Calculated properties

Task: estimate the r²SCAN result for ScNbC2 (R-3m, No. 166).
Answer: net magnetic moment 0.00 μB/atom

Task: estimate the r²SCAN result for Zr4O2N3 (R-3m, No. 166).
Answer: shear modulus 86 GPa and Young's modulus 220 GPa

Task: estimate the r²SCAN result for LaTa3O9 (P21/m).
Answer: shear modulus 89 GPa and Young's modulus 219 GPa

Task: estimate the r²SCAN result for Ru8CuAl (P2/m, No. 10).
Answer: formation energy -0.05 eV/atom

Q: What does r²SCAN+U give for TiWO4 (P2/c, No. 13)?
A: The computed band gap is 1.13 eV.

Task: estimate the r²SCAN result for a (100)-oriented orthorhombic perovskite PrGaO3 surface.
Answer: surface energy 1.48 J/m2

Task: estimate the r²SCAN result for a (111)-oriented AgCuSe surface (C2/m, No. 12) (remark: perhaps lowered by a distortion).
Answer: surface energy 0.27 J/m2

Task: estimate the r²SCAN result for Os2GeSi (P21).
Answer: computed band gap 0.45 eV

Task: estimate the r²SCAN result for MgSe (P42/mnm, No. 136).
Answer: formation energy -1.45 eV/atom
In experiments on MgSe (phase not stated), the formation enthalpy is -272.9 kJ/mol.

Q: What does r²SCAN give for PdAu2Se (Cmcm)?
A: The formation energy is 0.00 eV/atom.

Q: What does r²SCAN give for a (210)-oriented Ba2AgGaO4 surface (P4/mmm, No. 123)?
A: The surface energy is 0.78 J/m2.

Q: What does r²SCAN give for Mo2SiB2 (I-4m2, No. 119)?
A: The shear modulus is 169 GPa and the Young's modulus is 422 GPa.